Calculated properties

At the GGA-PBEsol level, a lead substitutional on bismuth (PbBi) in Bi<sub>2</sub>OS<sub>2</sub> (Ibam) (sublattice concentration 1/12) shows a ΔE<sub>sub</sub> of 0.77 eV.

At the PET-OMat-S (machine-learned potential) level, a germanium substitutional on boron (GeB) in lithium tetracyanoborate (LiBC<sub>4</sub>N<sub>4</sub>) (P-43m) (sublattice concentration 1/4) shows a ΔE<sub>sub</sub> of 3.25 eV.

At the GGA-PBEsol level, a magnesium substitutional on titanium (MgTi) (site 2 of 2) in Ti<sub>4</sub>InC<sub>2</sub>P (P-6m2) (sublattice concentration 1/16) shows a ΔE<sub>sub</sub> of 2.37 eV.

At the PET-OMat-S (machine-learned potential) level, an indium substitutional on aluminum (InAl) (next to 3 Al and 5 Au) in Sr<sub>2</sub>Au<sub>5</sub>Al<sub>5</sub> (Pmmm) (sublattice concentration 1/10) shows a ΔE<sub>sub</sub> of 0.42 eV.

At the HSE level, a gallium substitutional on zinc (GaZn) (4-fold site) in Sr<sub>2</sub>Zn<sub>3</sub>InAl<sub>4</sub> (C222) (sublattice concentration 1/9) (remark: doubtful) shows a ΔE<sub>sub</sub> of -0.19 eV.

At the rVV10 level, a niobium substitutional on tantalum (NbTa) (site 2 of 2) in Ta<sub>2</sub>WMoO<sub>11</sub> (R3m) (sublattice concentration 1/4) shows a ΔE<sub>sub</sub> of 0.72 eV.

According to HSE, the Au(Pt) defect in orthorhombic Zr2Pt2AlBi (Fdd2, #43) (1 in every 8 substituted) (remark: doubtful: it includes the strain energy of another functional's geometry) has a ΔE<sub>sub</sub> of 2.50 eV.

At the GGA-PBEsol level, a nickel substitutional on cobalt (NiCo) in CoAuSn<sub>2</sub> (P-3m1) (sublattice concentration 1/9) shows a ΔE<sub>sub</sub> of -0.42 eV.

At the r²SCAN level, an iron substitutional on iridium (FeIr) (4-fold site) in Mg<sub>2</sub>Ir<sub>5</sub>AlB<sub>2</sub> (P4/mbm) (sublattice concentration 1/20) shows a ΔE<sub>sub</sub> of 0.83 eV.

At the MACE-MPA-0 (machine-learned potential) level, a gallium substitutional on antimony (GaSb) (11-fold site) in Li<sub>2</sub>Sb (P-62c) (sublattice concentration 1/12) (remark: doubtful) shows a ΔE<sub>sub</sub> of 1.18 eV.

At the r²SCAN level, a cobalt substitutional on gold (CoAu) in NbAu<sub>2</sub> (P6/mmm) (sublattice concentration 1/18) (remark: doubtful) shows a ΔE<sub>sub</sub> of 0.53 eV.

According to MS0, Ga substituting for Cd in CdHg3STe3 (Pmm2) (1 in 4) (remark: doubtful: it includes the strain energy of another functional's geometry) has a ΔE<sub>sub</sub> of 0.62 eV.